Calculations on BiCuSe3 (space group C2/m) with r²SCAN+rVV10 yield an interband imaginary permittivity ε″ at 0.5 eV of 8.0, an interband imaginary permittivity ε″ at 0.75 eV of 5.4, an interband imaginary permittivity ε″ at 1 eV of 7.9, an interband imaginary permittivity ε″ at 1.25 eV of 10, an interband imaginary permittivity ε″ at 1.5 eV of 12 and an interband imaginary permittivity ε″ at 2 eV of 12. Calculations on tetragonal SrMgZn2Ga (space group I4mm) with r²SCAN yield an interband imaginary permittivity ε″ at 0.5 eV of 38, an interband imaginary permittivity ε″ at 0.75 eV of 31, an interband imaginary permittivity ε″ at 1 eV of 32, an interband imaginary permittivity ε″ at 1.25 eV of 27, an interband imaginary permittivity ε″ at 1.5 eV of 21 and an interband imaginary permittivity ε″ at 2 eV of 20.